| Crystal | System | Theory | Remark | Molecular adsorption energy (negative if bound) [eV] |
|---|---|---|---|---|
| clean rhodium (111) surface | tetrakis(dimethylamido)hafnium adsorbed on a full inhibitor layer of aniline (bound by aniline → C6H6N* + ½ H2; 3.0 per nm²), A = 0.99 nm² per cell | r2SCAN+rVV10 | not checked against measurements; r2SCAN+rVV10's magnetism here may be an artefact | -1.12 |
| bare Cu(111) | AlCl3 adsorbed on a full inhibitor layer of aniline (bound by aniline → C6H6N* + ½ H2; 5.4 per nm²), 1.48 nm² cell | rev-vdW-DF2//r2SCAN+rVV10 | not checked against measurements | -0.66 |
| amorphous Al2O3 with 7.2×10¹⁴ OH/cm² | diethylzinc adsorbed on a full inhibitor layer of aniline (bound by aniline + OH* → C6H6N* + H2O; 4.5 per nm²), A = 1.11 nm² per cell | optB88-vdW//r2SCAN+rVV10 | not checked against measurements; one patch of a glass that a learned potential made; the slab has a lower form | -0.59 |
| dehydrated a-SiO2 (1.4 free OH nm⁻², strained and exposed Si) | bis(ethylcyclopentadienyl)ruthenium adsorbed on a full inhibitor layer of (dimethylamino)trimethylsilane (bound by SiMe3(NMe2) → SiC3H9* + C2H6N*; 0.7 per nm²), A = 1.45 nm² per cell | optB88-vdW//r2SCAN+rVV10 | not checked against measurements; one patch of a glass that a learned potential made; the slab has a lower form | -1.35 |
| bare W(110) | dimethylbis(methylcyclopentadienyl)hafnium adsorbed on a full inhibitor layer of acetylacetone (enol) (bound by Hacac → C5H7O2* + ½ H2; 2.7 per nm²), 1.48 nm² cell | rev-vdW-DF2//r2SCAN+rVV10 | not checked against measurements | -0.59 |
| bare CoSi2(111), ending in a Si-Co-Si trilayer | tricarbonyl(trimethylenemethane)ruthenium adsorbed on a full inhibitor layer of (dimethylamino)trimethylsilane (bound by SiMe3(NMe2) → SiC5H14N* + H*; 2.7 per nm²), less one molecule per cell,, 1.10 nm² cell | rev-vdW-DF2//r2SCAN+rVV10 | not checked against measurements | -0.65 |
| bare (100) face of TiN | MoCl5 adsorbed on a full inhibitor layer of 1,3-diisopropylimidazol-2-ylidene (bound by IiPr → C9H15N2* + ½ H2; 1.7 per nm²), A = 1.78 nm² per cell | rev-vdW-DF2//r2SCAN+rVV10 | not checked against measurements; its electronic state is in doubt | -3.32 |
| amorphous WO3 with 4.1 OH per nm² (a model of tungsten's native oxide), carrying the product of O-H* + MoCp2H2 → O-MoH2(C5H5)* + CpH | H2 adsorbed, A = 1.46 nm² per cell | HSE06-D3(BJ)//r2SCAN+rVV10 | not checked against measurements; one patch of a glass that a learned potential made | -0.13 |
| clean molybdenum (110) surface | Mo(CO)6 adsorbed on a full inhibitor layer of (dimethylamino)dimethyl(octyl)silane (bound by SiMe2(nOct)(NMe2) → SiC12H28N* + ½ H2; 2.6 per nm²), A = 1.54 nm² per cell | optB88-vdW//r2SCAN+rVV10 | not checked against measurements | -0.77 |
| Si(100)-(2×1), with one H on each dimer atom, carrying the product of Si-H* + MoCp2H2 → Si-MoH2(C5H5)* + CpH | H2 adsorbed, A = 1.18 nm² per cell | rev-vdW-DF2//r2SCAN+rVV10 | not checked against measurements; the precursor's own reaction is doubtful | -0.05 |
| amorphous HfO2 with 6.7 OH per nm², carrying the product of Ru(dmbd)(CO)3 → Ru(dmbd)(CO)2* + CO | H2 adsorbed, 1.19 nm² cell | ωB97M-V//r2SCAN+rVV10 | not checked against measurements; one patch of a glass that a learned potential made; the precursor's own reaction is doubtful | -0.12 |
| bare cubic-phase TaN(100) with a distortion | Mo(C6H6)2 adsorbed, A = 1.54 nm² per cell | r2SCAN+rVV10 | not checked against measurements; a lower, reacted state exists; a structure isn't fully relaxed; the ideal slab's distortion is peculiar to this cell | -1.14 |
| amorphous Si3N4 with 4.3 NH2 and 4.3 NH per nm², carrying the product of N-H* + Ru(cymene)(chd) → N-Ru(cymene)(chd·H)* | H2 adsorbed, A = 1.16 nm² per cell | ωB97M-V//r2SCAN+rVV10 | not checked against measurements; one patch of a glass that a learned potential made; the reference surface relaxed to a lower form; the slab has a lower form | -0.14 |
| Cu2O(100) with 5.6 bridging OH per nm² (a model of copper's native oxide), carrying the product of O-H* + Ru(acac)2(CO)2 → O-Ru(acac)(CO)2* + Hacac | H2 adsorbed, A = 1.43 nm² per cell | HSE06-D3(BJ)//r2SCAN+rVV10 | not checked against measurements; the precursor's own reaction is doubtful; the reference surface relaxed to a lower form | -0.96 |
| bare Pt(111) | tetrakis(dimethylamido)hafnium adsorbed on a full inhibitor layer of butanal (bound by butanal → C4H7O* + ½ H2; 5.4 per nm²), 1.67 nm² cell | rev-vdW-DF2//r2SCAN+rVV10 | not checked against measurements; the reference layer relaxed to a lower form | -0.53 |
| bare TiSi2 (C54) (001) | H2 adsorbed on a full inhibitor layer of bis(dimethylamino)dimethylsilane (bound by SiMe2(NMe2)2 → SiC4H12N* + C2H6N*; 1.3 per nm²), A = 1.57 nm² per cell | RPBE//r2SCAN+rVV10 | r2SCAN+rVV10 missed its lab check on layers' densities and losses; the slab has a lower form | 0.06 |